tantalum tungsten nitride (TaWN2) in Pmn21, No. 31, (100) face, 6.1 Å thick film
functional: WC
electron work function: 3.93 eV

ordered Cs0.2K0.8(010) surface in C2/m, No. 12, 14.7 Å thick film
functional: optB86b-vdW
electron work function: 2.46 eV

hafnium tungsten oxide (HfWO4) in Cmmm, No. 65, (010) face, 6.9 Å thick film
functional: r2SCAN
electron work function: 3.69 eV

Pt-Ga compound Pt2Ga3, slab model of the (0001) surface, ca. 10 Å thick, outermost gallium exchanged for aluminum
functional: RPBE
electron work function: 4.03 eV